crystal & case & functional & remark & result \\
\hline
chlorinated monoclinic-phase HfO$_{2}$(-111), 2.3 nm⁻² terminal Cl plus 6.9 nm⁻² bridging Cl & one impact of a neutral 50 eV Ar atom, normally incident, offset 0.1 Å from the centre of the widest interatomic gap at the top, straight-line path 0.14 Å from the O 0.6 Å below the top and 1.89 Å from the Hf 0.1 Å below the top, T$_{s}$ = 0 K, depth positive into the host from its highest atom, negative above & r²SCAN molecular dynamics & one trajectory, not a mean & kinetic energy of the projectile (at 26.9 fs) 33.62 eV; kinetic energy of the projectile (at 30.2 fs) 23.16 eV; kinetic energy of the projectile (at 62.5 fs) 7.08 eV; kinetic energy of the projectile (at 102.2 fs) 1.95 eV; kinetic energy of the projectile (at 207.8 fs) 1.79 eV; kinetic energy of the projectile (at 330.8 fs) 0.42 eV \\
clean Si$_{0.5}$Ge$_{0.5}$(100) with the p(2×2) buckled-dimer reconstruction & one impact of a neutral 50 eV Ar atom, incident along the normal, aimed at a point 0.1 Å from the highest atom, which is Ge, on a line that passes 0.09 Å from Ge at the top and 1.84 Å from Ge 1.7 Å below the top, slab at 0 K, depths below the host's highest atom, negative above it & r²SCAN molecular dynamics & one trajectory, not a mean & kinetic energy of the projectile (at 0.8 fs) 49.99 eV; kinetic energy of the projectile (at 5 fs) 49.87 eV; kinetic energy of the projectile (at 9.2 fs) 49.09 eV; kinetic energy of the projectile (at 13.5 fs) 45.45 eV; kinetic energy of the projectile (at 18.2 fs) 21.21 eV; kinetic energy of the projectile (at 19.3 fs) 10.46 eV \\
cristobalite (α) SiO$_{2}$(101) holding 4.9 OCH$_{3}$ per nm² & one impact of a neutral 25 eV Ar atom, impinging along the normal, lateral distances 2.00 Å to H raised 1.9 Å above the top and 1.51 Å to H raised 0.6 Å above the top, 0 K slab, depths referenced to the host's top atom (positive below, negative above) & r²SCAN molecular dynamics & the total energy wasn't well conserved; one trajectory, not a mean & kinetic energy of the projectile (at 37.5 fs) 20.02 eV; kinetic energy of the projectile (at 44 fs) 19.09 eV; kinetic energy of the projectile (at 66.1 fs) 12.20 eV; kinetic energy of the projectile (at 93 fs) 7.53 eV; kinetic energy of the projectile (at 103.2 fs) 2.13 eV; kinetic energy of the projectile (at 171.6 fs) 1.03 eV \\
Mo(110), with half a layer of O in threefold hollows (2×1) & one impact of a neutral 35 eV Ar atom, incident along the normal, on a line that passes 0.97 Å from Mo 0.1 Å below the top and 1.70 Å from Mo at the top, slab at 0 K, depths below the host's highest atom, negative above it & r²SCAN molecular dynamics & one trajectory, not a mean & kinetic energy of the projectile (at 1 fs) 35.04 eV; kinetic energy of the projectile (at 6 fs) 35.00 eV; kinetic energy of the projectile (at 11 fs) 34.74 eV; kinetic energy of the projectile (at 16 fs) 33.48 eV; kinetic energy of the projectile (at 21.1 fs) 26.77 eV; kinetic energy of the projectile (at 25.4 fs) 13.59 eV \\
reconstructed variant of F-bearing amorphous Al$_{2}$O$_{3}$ & one impact of a neutral 15 eV Ar atom, incident normally, aim point 0.1 Å from the uppermost atom, F, path passing F 1.3 Å above the top at 0.07 Å and Al at the top at 0.98 Å, slab at 0 K, depth is distance below the host's highest atom, negative above it & r²SCAN molecular dynamics & the total energy wasn't well conserved; one trajectory, not a mean; a learned potential made the glass & kinetic energy of the projectile (at 1.3 fs) 15.01 eV; kinetic energy of the projectile (at 8.9 fs) 14.86 eV; kinetic energy of the projectile (at 16.7 fs) 12.98 eV; kinetic energy of the projectile (at 24 fs) 6.12 eV; kinetic energy of the projectile (at 28 fs) 2.71 eV; kinetic energy of the projectile (at 63.1 fs) 0.51 eV \\